- I4/mcm Zr2Ni(101) on Pnnm NiSb2(010): r²SCAN+rVV10 W_sep 3.00 J/m^2, minimum distance across the interface d_min 2.52 Å, work function of the film minus that of the substrate -1.11 eV